Calculated properties

- tetragonal (P42/nmc) ZrO2 with La on 3.12% of the cation sites and H on 1.56% of the anion sites, stress-free, one quasi-random Zr31LaO63H cell: r²SCAN+rVV10 La effective coordination number 7.7, average bond length of La 2.370 Å, Zr effective coordination number 6.6, average bond length of Zr 2.153 Å, O effective coordination number 3.3, average bond length of O 2.157 Å
- La- and H-doped o-HfO2 (Pca2₁), La on 3.12% of cation sites and H on 1.56% of anion sites, zero stress, one Hf31LaO63H special quasirandom structure (SQS): r²SCAN+rVV10 La effective coordination number 7.0, average bond length of La 2.357 Å, Hf effective coordination number 6.8, average bond length of Hf 2.131 Å, O effective coordination number 3.4, average bond length of O 2.133 Å
- La-doped polar orthorhombic HfO2 (Pca2₁) with La on 6.25% of cation sites and charge-compensating vacancies on 1.56% of O sites, (001) film, 0% biaxial strain, one Hf30La2O63 SQS: r²SCAN+rVV10 La effective coordination number 6.5, average bond length of La 2.388 Å, Hf effective coordination number 6.6, average bond length of Hf 2.130 Å, O effective coordination number 3.3, average bond length of O 2.134 Å
- lanthanum and tungsten co-doped Hf0.5Zr0.5O2, monoclinic P21/c polymorph, 6.25% and 3.12% of cation sites respectively, zero stress, one Zr15Hf14La2WO64 special quasirandom structure (SQS): r²SCAN+rVV10 La effective coordination number 6.7, average bond length of La 2.354 Å, Hf effective coordination number 6.6, average bond length of Hf 2.129 Å, Zr effective coordination number 6.7, average bond length of Zr 2.144 Å